Q: What does HSE06 on r2SCAN geometries give for a Zn atom (bonded to 4 O at 1.87 to 2.11 Å) in amorphous mixed oxide of indium, gallium and zinc in the atomic proportions 1:4:1 (defect-free, quenched sample 5) (remark: such values missed their lab check; a learned potential made the glass)?
A: The quadrupole coupling C_Q of ⁶⁷Zn is -32.7 MHz.

Q: What does DD-r2SCAN give for silver substituting for silicon in 3C-CSi in F-43m, no. 216 (net spin 3 μB at charge 0 and 2 μB at charge -1) (remark: the spin is unsure; such barriers missed their lab check, and real ones can be far lower)?
A: The Marcus capture barrier (electron capture at charge 0) is 0.30 eV and the Marcus capture barrier (hole capture at charge -1) is 2.23 eV.

Q: What does ωB97M-V/SMD//B3LYP-D4 with no outer waters give for the aqueous conversion of [Ba(HO2)(H2O)8]⁺ (capped square antiprismatic, singlet, ligand bound by 1 OH, protonated at coordinated O) to [Ba(HO2)(H2O)8]⁺ (capped square antiprismatic, singlet, ligand bound by 1 O, protonated at O) (ligand, in any protonation state: peroxide) (remark: not checked against measurements)?
A: The standard Gibbs energy change at 25 °C is 2.7 kJ/mol.

Task: estimate the DD-PBE0 on HSE06 geometries result for the scandium-vacancy pair (Sc_Hf–V_O) in HfO2 in Pca21, no. 29 (charge +2, spin 1/2, on the O site with 3 Hf at a mean 2.10 Å, about C1 symmetry, nucleus: Hf with 7 O at 2.03 to 2.24 Å, 2.24 Å from the atom with the most spin) (remark: the electron may be partly the host's own; the isotropic part lacks core polarization).
Answer: isotropic ¹⁷⁷Hf hyperfine coupling a -15.4 MHz and axial ¹⁷⁷Hf hyperfine coupling b (A∥ = a + 2b) -0.63 MHz

Q: What does DFT (r2SCAN) give for an O atom (bonded to 1 Ga and 3 Zn; 2.85 Å from the defect) at interstitial H (charge +1; as a hydroxyl; nearest metals Zn at 2.3 Å, Ga at 2.5 Å, Ga at 2.6 Å, In at 2.6 Å and In at 2.9 Å) in amorphous In-Ga-Zn oxide (In:Ga:Zn = 2:1:3) (remark: such values missed their lab check; a learned potential made the glass)?
A: The quadrupole coupling C_Q of ¹⁷O is -2.83 MHz and the field-gradient asymmetry η is 0.82.

Task: estimate the PBEsol on r2SCAN geometries result for the recoil ejection of O from the surface of TiN(100), N→O substituted (1.4 nm⁻²), from the bare surface (kick along the outward normal to the O atom, which has 5 O-Ti bonds to the surface and lies 0.14 Å below the highest atom, 0.71 nm² cell at 0 K) (remark: not checked against measurements).
Answer: frozen-atom removal energy (to take neutral O far away with every atom frozen) 8.30 eV

Q: What does r2SCAN molecular dynamics give for one impact of a neutral 25 eV Ne atom on adsorbate-free buckled-dimer Si(100)-p(2×2) surface (incident along the normal, aimed at a point 0.1 Å from the highest Si atom, on a line that passes 0.10 Å from Si at the top and 1.82 Å from Si 1.4 Å below the top, slab at 0 K, depths below the host's highest atom, negative above it) (remark: the slab is thin for this impact; one trajectory, not a mean)?
A: The depth of the projectile (at 52.3 fs) is -1.50 Å.

Q: What does rev-vdW-DF2 give for SiHCl3* → SiCl3* + H* on Co/Si-terminated CoSi(100) with 3.4 preadsorbed CH2CHCH2 per nm² (1.17 nm² cell) (remark: this method missed its lab check on clean surfaces' barriers; the layer rearranges into a higher form than its reference, and a lower one may exist)?
A: The activation barrier from the adsorbed reactant is 0.11 eV and the energy of the transition state relative to the gas-phase reactant is -0.77 eV.

Task: estimate the r2SCAN+rVV10 result for a surface Ta atom (bonded to H and 10 Ta; level with the adsorbate-free surface's top heavy atom; one of 3 alike) beside reacted AsH3 (split into As (on Ta) and 3 × H (on Ta)) on pristine Ta(110) (coverage 0.81 per nm²) (remark: other products may be lower).
Answer: bond length Ta-H 2.00 Å, shortest bond length Ta-Ta 2.76 Å and longest bond length Ta-Ta 3.31 Å

Task: estimate the PBEsol + harmonic transition-state theory on rescaled r2SCAN geometries and vibrations result for fluorine diffusing interstitially in B2Ta in P6/mmm, no. 191 (in the fastest direction, within the (001) plane, under 1 bar each of HF and H2, as if the solution stayed dilute and no compound formed) (remark: not checked against measurements; the real crystal is probably full of vacancies, unlike this ideal one).
Answer: log10 of the permeability in atoms/(m s) (100 °C) -73.1, log10 of the permeability in atoms/(m s) (400 °C) -32.8 and log10 of the permeability in atoms/(m s) (800 °C) -14.1

Task: estimate the r2SCAN on r2SCAN+rVV10 geometries result for a Cl atom (bonded to W, and to 2 Rh of the surface; one of 2 alike) of intact adsorbed WCl5 on pristine Rh(111) (coverage 1.01 per nm²) (remark: includes a rearrangement of the slab; may be in another magnetic state; at best metastable, as a reacted form is lower).
Answer: Bader charge of Cl (ground state) -0.46 e, Bader charge of Cl (with the core hole, counting its charge) -0.02 e and adsorbate's gain of Bader electrons with the core hole (which overstates the charge transfer) 0.72

Task: estimate the DFT (r2SCAN) result for the N dopant at the O site of amorphous Ga-Zn-O with cation ratio Ga:Zn = 1:1 (mean over sites) (remark: a learned potential made the glass; not checked against measurements, and a related check on crystals missed).
Answer: reaction energy of filling the O vacancy (negative if favourable) (from ½N2, charge 0 when empty and -1 when filled, Fermi level at the conduction band minimum) -0.30 eV and reaction energy of filling the O vacancy (negative if favourable) (from ½N2, charge +2 when empty and -1 when filled, Fermi level at the conduction band minimum) -1.03 eV

Task: estimate the r2SCAN on r2SCAN+rVV10 geometries result for a surface Zn atom (bonded to 4 O, and to O of the adsorbate; 1.1 Å below the adsorbate-free surface's top heavy atom; one of 2 alike) beside the adsorbed product of the step OH* + MeOH → OMe* + H2O on hydroxyl-covered wurtzite-type ZnO(0001) bearing 5.6 bridge-bonded OH groups per square nanometer (coverage 0.92 per nm²) (remark: the slab has an unscreened polarization field; the product may have lower forms).
Answer: Bader charge of Zn (ground state) 1.32 e and Bader charge of Zn (with the core hole, counting its charge) 1.89 e

Q: What does harmonic transition-state theory on r2SCAN+rVV10//rev-vdW-DF2 give for the reaction Hf(N(CH3)2)4(NH)* + H* → Hf(N(CH3)2)3(NH)* + HN(CH3)2* on Hf/N-terminated HfN(100) (remark: the same calculation in rev-vdW-DF2 missed its lab check on barriers; a much lower path may exist)?
A: The log10 of the forward rate constant in s⁻¹ (200 °C, per site at unit coverages) is -10.9, the log10 of the forward rate constant in s⁻¹ (300 °C, per site at unit coverages) is -6.7, the log10 of the forward rate constant in s⁻¹ (400 °C, per site at unit coverages) is -3.8 and the log10 of the backward rate constant in s⁻¹ (300 °C, per site at unit coverages) is -2.6.

Q: What does ωB97M-V/C-PCM//B3LYP-D4 give for aqueous Si-O hydrolysis of low-k OSG (cluster model Si(CH3)(OH)2-OH) (3 further explicit waters, in pure water, an alternative to the lowest path found, associative path) (remark: this method missed its lab check)?
A: The Gibbs energy barrier at 25 °C (largest rise from the reactants or any minimum reached first) is 122.2 kJ/mol.

Task: estimate the result of a collision-limit estimate on CCSD(T)//PBE0-D3(BJ) for the gas-phase reaction Fe(CO)4(PF3) → Fe(CO)4 + PF3 (remark: not checked against measurements; a ground state's spin is unsure; a large T1 diagnostic).
Answer: log10 of an upper bound on the high-pressure rate constant in s⁻¹ (200 °C) -1.2 and log10 of an upper bound on the high-pressure rate constant in s⁻¹ (300 °C) 2.6